Calculated properties

Calculations on hexagonal vanadium disilicide with r²SCAN yield a unit cell dimension a of 4.534 angstrom and a cell parameter along the c axis of 6.322 angstrom. Experimentally, it has a = 4.573, c = 6.374 Å (C40, single crystal, single-crystal X-ray diffraction). Calculations on a Lu-for-Ta substitution (Lu_Ta) in trigonal C₅Si₄Ta (space group P3m1) (1 out of 4) with GGA-PBEsol yield a unit cell dimension a of 3.146 angstrom, a cell parameter along the c axis of 13.12 angstrom, a ⟨d⟩ from the doped site to its 4 NNs of 2.182 angstrom and a relative change in mean atomic volume of 1.149 %. With GGA-PBEsol, we obtain for Pb5Se4Te (space group C2/m) a unit cell dimension a of 14.44 angstrom, a lattice parameter b of 4.356 angstrom, a cell parameter along the c axis of 10.67 angstrom, a density ρ of 8.409 g/cm^3, a mean NN distance of 3.049 angstrom and a conventional-cell β of 119.5 deg. With GGA-PBEsol, we obtain for Cr substituting for Ti in TiIrO4 (space group P-421m) (1 in 4) a unit cell dimension a of 4.568 angstrom, a cell parameter along the c axis of 5.984 angstrom, a ⟨d⟩ from the doped site to its 6 NNs of 1.903 angstrom and a relative change in mean atomic volume of -1.309 %. With GGA-PBE, we obtain for cubic ordered Ga₀.₂₅In₀.₇₅N (space group P4̄3m) a unit cell dimension a of 4.916 angstrom. With DFT-LDA, we obtain for trigonal CoFe₃NiPt (space group P3m1) a unit cell dimension a of 3.974 angstrom, a cell parameter along the c axis of 4.960 angstrom, a density ρ of 11.76 g/cm^3, a mean NN distance of 2.369 angstrom and a minimum nearest-neighbour distance of 2.315 angstrom. Calculations on monoclinic ZnTa₂O₆ (zinc tantalate) (space group C2) with GGA-PBEsol yield a unit cell dimension a of 9.928 angstrom, a lattice parameter b of 3.853 angstrom, a cell parameter along the c axis of 6.284 angstrom, a density ρ of 7.800 g/cm^3, a mean NN distance of 1.884 angstrom and a conventional-cell β of 112.0 deg. With r²SCAN, we obtain for trigonal Cd₂SSe₂Sn (space group P3m1) a unit cell dimension a of 4.057 angstrom and a cell parameter along the c axis of 9.874 angstrom.